Computed values

CdS2Zn (110) surface [Pmc21], 10.2 Å thick layer by HSE06 hybrid DFT => calculated min. direct gap 2.810 eV